Computed values

We ran transition-state theory on r2SCAN+rVV10 (no better than guessing on published processes) on the initial uptake of MoO2Cl2 after the inhibitor aniline (100 Pa; a full layer wherever it stays) on clean Mo(110) vs. amorphous InGaZnO4 with 6.9 OH/nm² (precursor partial pressure 10 Pa) (remark: this method missed its lab check on sticking probabilities; first steps on ideal surfaces, not a film's selectivity; one patch of a glass that a learned potential made; the limits are for a further step that takes 1 s or no time; the slab has a lower form; this approach missed its lab check on selectivity; uptake on Mo(110) may be too high) and found that its lower limit of log10 of the uptake rate on Mo(110) over that on InGaZnO4 (250 °C) is -1.6 and its upper limit of log10 of the uptake rate on Mo(110) over that on InGaZnO4 (250 °C) is 11.5.